First-principles data

In-Ga-O in the amorphous phase (In:Ga at. ratio 1:5), O atom (bonded to 1 In and 2 Ga; to 1 In and 3 Ga without the defect; 3.32 Å from the defect) at an O vacancy (charge +2; the missing O was bonded to 3 Ga; nearest metals Ga at 2.1 Å, Ga at 2.3 Å, Ga at 2.7 Å, Ga at 2.7 Å and Ga at 3.8 Å) by r2SCAN meta-GGA (remark: such values missed their lab check; a learned potential made the glass) => quadrupole coupling C_Q of ¹⁷O 3.99 MHz, field-gradient asymmetry η 0.44
In-Zn-O in the amorphous phase (In:Zn at. ratio 2:1), O atom (bonded to 3 In and 1 Zn; 2.92 Å from the defect) at interstitial H (charge +1; as a hydroxyl; nearest metals Zn at 2.4 Å, In at 2.5 Å, In at 2.6 Å, In at 2.7 Å and Zn at 2.8 Å) by HSE06 on r2SCAN geometries (remark: such values missed their lab check; a learned potential made the glass) => quadrupole coupling C_Q of ¹⁷O 1.41 MHz
Ga-Zn-O in the amorphous phase (Ga:Zn at. ratio 1:2), O atom (bonded to 2 Ga and 1 Zn; 2.87 Å from the defect) at interstitial H (charge -1; as a hydroxyl; nearest metals Zn at 2.5 Å, Ga at 2.5 Å, Zn at 2.6 Å, Zn at 2.7 Å and Zn at 3.0 Å) by HSE06 on r2SCAN geometries (remark: such values missed their lab check; a learned potential made the glass; metals trap two of the electrons, and in HSE06 such forms are almost never as stable as charge +1; includes a lasting rearrangement of the glass) => quadrupole coupling C_Q of ¹⁷O 5.50 MHz
amorphous InGaZnO_x (In/Ga/Zn molar ratio 1/3/6), O atom (bonded to 2 Ga and 2 Zn; 3.87 Å from the defect) at an O vacancy holding one H (charge +1; as H on metal; the missing O was bonded to 1 Ga and 2 Zn; nearest metals Zn at 1.8 Å, Ga at 1.8 Å, Ga at 2.8 Å, Zn at 2.9 Å and Zn at 3.4 Å) by HSE06 on r2SCAN geometries (remark: such values missed their lab check; a learned potential made the glass) => quadrupole coupling C_Q of ¹⁷O -2.65 MHz
amorphous InGaZnO_x (In/Ga/Zn molar ratio 3/2/1), O atom (bonded to 1 In, 2 Ga and 1 Zn; 2.64 Å from the defect) at an O vacancy (charge 0; the missing O was bonded to 2 In, 1 Ga and 1 Zn; nearest metals In at 1.7 Å, Ga at 1.8 Å, Zn at 2.2 Å, In at 2.4 Å and In at 3.4 Å) by LAK on r2SCAN geometries (remark: such values missed their lab check; a learned potential made the glass) => quadrupole coupling C_Q of ¹⁷O 1.78 MHz
amorphous InGaZnO_x (In/Ga/Zn molar ratio 3/1/1), O atom (bonded to 2 In and 1 Ga; 2.77 Å from the defect) at an O vacancy holding one H (charge +1; as H on metal; the missing O was bonded to 3 In and 1 Zn; nearest metals In at 2.1 Å, In at 2.2 Å, Zn at 2.2 Å, In at 2.4 Å and Ga at 2.9 Å) by LAK on r2SCAN geometries (remark: such values missed their lab check; a learned potential made the glass) => quadrupole coupling C_Q of ¹⁷O 5.16 MHz
In-Zn-O in the amorphous phase (In:Zn at. ratio 5:1), O atom (bonded to 4 In; to 3 In without the defect; 3.23 Å from the defect) at interstitial H (charge -1; as a hydroxyl; nearest metals In at 2.6 Å, In at 3.0 Å, In at 3.0 Å, In at 3.3 Å and In at 3.3 Å) by HSE06 on r2SCAN geometries (remark: such values missed their lab check; a learned potential made the glass; the structure isn't a minimum in HSE06; it may ionize in a larger cell; metals trap two of the electrons, and in HSE06 such forms are almost never as stable as charge +1; includes a lasting rearrangement of the glass) => quadrupole coupling C_Q of ¹⁷O -3.37 MHz
amorphous InGaZnO_x (In/Ga/Zn molar ratio 1/4/1), O atom (bonded to 3 Ga; 3.02 Å from the defect) at an O vacancy holding two H (charge 0; as two H on metals; the missing O was bonded to 1 In, 1 Ga and 1 Zn; nearest metals Ga at 1.7 Å, Zn at 2.1 Å, In at 2.3 Å, Ga at 3.3 Å and Ga at 3.7 Å) by HSE06 on r2SCAN geometries (remark: such values missed their lab check; a learned potential made the glass) => quadrupole coupling C_Q of ¹⁷O 4.92 MHz
amorphous InGaZnO_x (In/Ga/Zn molar ratio 4/1/1), O atom (bonded to 4 In at 2.08 to 2.39 Å), melt-quench model no. 6, without defects by r2SCAN with semicore states (remark: such values missed their lab check; a learned potential made the glass; the sign means little, as η is near 1) => quadrupole coupling C_Q of ¹⁷O -3.16 MHz
InGaZnO4 in the amorphous phase, O atom (bonded to 1 In, 1 Ga and 1 Zn; to 1 In, 1 Ga and 2 Zn without the defect; 3.57 Å from the defect) at an O vacancy holding two H (charge 0; as one H on metal and a hydroxyl; the missing O was bonded to 3 In; nearest metals In at 2.0 Å, In at 2.2 Å, In at 2.3 Å, Zn at 3.0 Å and In at 3.2 Å) by LAK on r2SCAN geometries (remark: such values missed their lab check; a learned potential made the glass; includes a lasting rearrangement of the glass) => quadrupole coupling C_Q of ¹⁷O 5.16 MHz
amorphous InGaZnO_x (In/Ga/Zn molar ratio 5/1/6), O atom (bonded to 2 In and 2 Zn at 1.96 to 2.19 Å), melt-quench model no. 5, without defects by r2SCAN with semicore states (remark: such values missed their lab check; a learned potential made the glass) => quadrupole coupling C_Q of ¹⁷O -1.39 MHz
amorphous InGaZnO_x (In/Ga/Zn molar ratio 1/3/2), O atom (bonded to 1 In, 1 Ga and 2 Zn; 3.84 Å from the defect) at an O vacancy (charge +2; the missing O was bonded to 2 In, 1 Ga and 1 Zn; nearest metals Zn at 2.2 Å, In at 2.3 Å, In at 2.3 Å, Ga at 2.9 Å and Ga at 3.2 Å) by LAK on r2SCAN geometries (remark: such values missed their lab check; a learned potential made the glass) => quadrupole coupling C_Q of ¹⁷O -2.58 MHz